Within optB88-vdW//rev-vdW-DF2, the dissociation of adsorbed NH2 into adsorbed NH and H on Ru(10-11) (remark: the same calculation in rev-vdW-DF2 missed its lab check) is found to have an intrinsic activation energy of the surface step, from the adsorbed reactant of 0.81 eV.
the reaction chd* → cyclo[CH2CHCHCHCHCH]* + H* on Ir(211) (chd: 1,3-cyclohexadiene) was studied in RPBE//rev-vdW-DF2, where its intrinsic activation energy of the surface step, from the adsorbed reactant equals 0.72 eV and its apparent activation energy relative to the gas-phase reactant equals -1.32 eV.
the dissociation of adsorbed MoOF into adsorbed MoF and O on Mo(321) was studied in optB88-vdW//rev-vdW-DF2 (remark: the same calculation in rev-vdW-DF2 missed its lab check), where its intrinsic activation energy of the surface step, from the adsorbed reactant equals 0.57 eV.